Simulation summary

Calculations on Cl substituting for Si at the coincidence interface of tetragonal MoSi2(110) with O-terminated α-quartz SiO2(0001) (minimum-energy site, areal solute density 1/1.59 nm⁻², commensurate 9:7 surface cells, θ = 19°, ε(SiO2) = 4.4%, 4%) with r2SCAN meta-GGA (remark: an idealized interface, with no sites tried inside the SiO2; the partner has distorted) yield a nearest Si neighbour distance from the Cl solute of 2.29 Å, a nearest Mo neighbour distance from the Cl solute of 2.49 Å, a nearest O neighbour distance from the Cl solute of 2.78 Å, a q_Bader of the Cl solute of -0.74 e and a V_Vor(Cl solute) of 20.5 Å^3.